First-principles data

Compound, Symmetry, Case, Functional, Result
orthorhombic Bi2O5Si, #36, free carriers (electrons), HSE06 with spin–orbit coupling, thermoelectric power (TEP) at room temperature with doping of 1e+18 per cubic centimetre -485 μV K⁻¹; thermoelectric power (TEP) at room temperature with doping of 1e+19 per cubic centimetre -289 μV K⁻¹; thermoelectric power (TEP) at room temperature with doping of 1e+20 per cubic centimetre -112 μV K⁻¹; thermoelectric power (TEP) at room temperature with doping of 1e+21 per cubic centimetre -17 μV K⁻¹
Ge2MgO6Zn, #15, free carriers (electrons), r2SCAN with spin–orbit coupling, thermoelectric power (TEP) at room temperature with doping of 1e+18 per cubic centimetre -354 μV K⁻¹; thermoelectric power (TEP) at room temperature with doping of 1e+19 per cubic centimetre -169 μV K⁻¹; thermoelectric power (TEP) at room temperature with doping of 1e+20 per cubic centimetre -48 μV K⁻¹